{"formula": "Au (gold)", "sg": "I4/mmm", "xc": "MS2", "density of states within about 0.2 eV of the Fermi level [states/eV per atom]": 0.281, "mean Fermi velocity [10⁵ m/s]": 13.86}
{"formula": "Zr3TaSn2", "sg": "P-3m1", "xc": "revTPSS", "density of states within about 0.2 eV of the Fermi level [states/eV per atom]": 0.635}
{"formula": "Sr2RuS4", "sg": "I4/mmm", "case": "at 2 GPa", "xc": "revTPSS", "density of states within about 0.2 eV of the Fermi level [states/eV per atom]": 0.657}
{"formula": "FeCoNi4", "sg": "Pmmm", "xc": "DFT (PBEsol)", "density of states within about 0.2 eV of the Fermi level [states/eV per atom]": 0.921, "spin polarisation near the Fermi level [%]": -63.37, "largest spin moment on one atom [μB]": 2.600}
{"formula": "CuSbTe", "sg": "Pmn21", "xc": "hybrid DFT (HSE06)", "density of states within about 0.2 eV of the Fermi level [states/eV per atom]": 0.277}
{"formula": "PtIr3Ge2", "sg": "P-6m2", "xc": "WC", "density of states within about 0.2 eV of the Fermi level [states/eV per atom]": 0.409}
{"formula": "Ti3HfCN3", "sg": "P4/mmm", "xc": "rVV10", "density of states within about 0.2 eV of the Fermi level [states/eV per atom]": 0.409}
{"formula": "TaRuCuPt", "sg": "Pmmm", "xc": "DFT (LDA)", "density of states within about 0.2 eV of the Fermi level [states/eV per atom]": 0.193, "mean Fermi velocity [10⁵ m/s]": 4.988}